Simulation summary

TaWO4 in Pmn21; r2SCAN meta-GGA; average DOS within approximately ±0.4 eV of the Fermi level 0.323 states/eV per atom
cubic double perovskite Sr₂AlNbO₆, +3.6% uniaxial strain parallel to [111]; r2SCAN meta-GGA; me* 0.96 m₀
tetragonal LaLuK₂F₈ in P4/mmm, no. 123; HSE06 hybrid DFT; calculated band-gap energy 8.47 eV
Ta2MoOs in Fm-3m, +3% biaxial strain in the (111) plane; revTPSS; average DOS within approximately ±0.2 eV of the Fermi level 0.262 states/eV per atom; ⟨vF⟩ 4.641 10⁵ m/s
tetragonal Ba₂AgSbO₆ in I4/m, no. 87; SevenNet-0+D3(BJ) (machine-learned potential); cell volume per atom 14.9 Å³ per atom
monoclinic Pt₁₀NiPd in Cm, no. 8; GGA-PBEsol; cell volume per atom 14.8 Å³ per atom
orthorhombic Sr₄Ag₃Ga in Pmm2, no. 25; GGA-PBEsol; frequency of the lowest Γ-point optical mode (negative values denote imaginary frequencies) 39.60 cm⁻¹
triclinic C₄H₄Cl₂ in P1̄, no. 2, at p = 3 GPa; G0W0+BSE; 589 nm refractive index with excitonic contributions included 1.899